Calculated properties

rev-vdW-DF2 gives an ordered monolayer of the carboxylic acid C7H6O2 (R-COOH → RCOO* + H*, R = phenyl, H* on a surface anion) on bare hexagonal La2O3(0001) (2.99 molecules per nm², 2 per cell) (remark: this kind of calculation missed its lab check; such tilts were far too large; includes a rearrangement of the surface) a mean tilt of the tails from the surface normal of 45 degrees. rev-vdW-DF2 predicts that an ordered monolayer of the phosphonic acid C11H25O4P (R-PO(OH)2 → RPO3H* + ½ H2, R = 11-hydroxyundecyl) on bare RuAl(110) (3.19 molecules per nm², 2 per cell) (remark: this kind of calculation missed its lab check; r2SCAN+rVV10's magnetism here may be an artefact; such tilts were far too large) has a mean tilt of the tails from the surface normal of 58 degrees.